* amorphous In-Ga oxide (In:Ga = 2:1), O atom (bonded to 2 In and 1 Ga; to 2 In and 2 Ga without the defect; 3.26 Å from the defect) at two interstitial H from a split H2 (charge 0; as one H on metal and a hydroxyl; the metals nearest to either H are In at 1.7 Å, Ga at 2.5 Å, In at 2.7 Å, In at 2.8 Å and In at 3.0 Å): HSE06 on r2SCAN geometries (remark: such values missed their lab check; a learned potential made the glass; the sign means little, as η is near 1) quadrupole coupling C_Q of ¹⁷O 2.89 MHz
* Ge(111), with one Cl on each top Ge atom, removal of one surface atom as GeCl(g), 1.25 nm² cell: RPBE//r2SCAN+rVV10 (remark: not checked against measurements; an upper bound) removal energy (at the easiest site found, with any ligands taken from the surface) 2.79 eV
* bare, unpassivated (10-10) AlN, F atom (in F4Mo; bonded to Mo, and to Al of the surface; F-Mo 2.24 Å, F-surface Al 1.78 Å) of reacted MoF6 (split into F4Mo (on Al and N) and 2 × F (on Al)), θ = 1.08 nm⁻²: PBEsol ΔSCF on r2SCAN+rVV10 geometries (remark: not checked against measurements; other products may be lower) core-level F 1s binding-energy shift (relative to F bonded to Mo in gaseous MoF6) -2.72 eV
* 4H-SiC(000-1), with one H on each top C atom, after adsorbing 2.0 HCl per nm², 0.98 nm² cell: rev-vdW-DF2//r2SCAN+rVV10 (remark: a rebuilt layer, which a real surface needn't reach; on the hexagonally stacked one of this polytype's two terraces; r2SCAN+rVV10 missed its lab check on level shifts) shift of the vacuum level from the unmodified surface (against the potential deep in the slab) 1.27 eV